Calculated properties

[B3LYP-D4/C-PCM with no outer waters] [SnF3(H2O)3]⁺ dissolved in water, octahedral coordination, spin singlet: bond length from Sn to F = 1.957 Å, shortest bond length from Sn to water = 2.148 Å, longest bond length from Sn to water = 2.156 Å
[B3LYP-D4/C-PCM with no outer waters] [SnF4(H2O)2] dissolved in water, octahedral coordination, spin singlet: bond length from Sn to F = 1.971 Å, bond length from Sn to water = 2.185 Å